DFT results

V4Ru4Ni5(100) surface (space group #87), 4.6 Å thick layer | PET-OMat-S (machine-learned potential) | specific surface energy 2.8 J m⁻²
VNbO4(110) surface (space group #12), 3.7 Å thick layer | GGA-PBEsol | specific surface energy 0.7 J m⁻²
ordered GaP0.5As0.5(010) surface (space group #11), 5.9 Å thick layer | HSE | specific surface energy 0.9 J m⁻²
Ti2CoNi2Si4(11-20) surface (space group #156), 7.7 Å thick layer | HSE (remark: doubtful: it includes the strain energy of another functional's geometry) | specific surface energy 2.2 J m⁻²